* cubic perovskite CsF3Hg: r2SCAN distance between the nearest mercury and fluorine atoms 2.29 Å, distance between the nearest cesium and fluorine atoms 3.24 Å